Calculated properties

| formula | space group | system | theory | result |
|---|---|---|---|---|
| SnTaNbO6 | Cm | -1% equibiaxial strain in (001) | PBEsol | lowest optical phonon frequency at Γ (imaginary shown as negative) -56.86 cm-1 |
| PdNb2S6 | C2/m | - | r2SCAN+rVV10 | lowest optical phonon frequency at Γ (imaginary shown as negative) 83.19 cm-1 |
| Pt | Fm-3m | +3% uniaxial strain along [001], other dimensions held | GFN1-xTB (tight binding) | strain energy 10.24 meV per atom; stress along the uniaxial loading direction (positive for tension) 5.677 GPa |
| Ga6PAs5 | P3m1 | - | PET-MAD-S 1.6+D3(BJ) (machine-learned potential) | Voigt–Reuss–Hill shear modulus 42.60 GPa; VRH Young's modulus 105.9 GPa; C11 131.0 GPa; C12 45.27 GPa; C13 27.65 GPa; C33 154.8 GPa |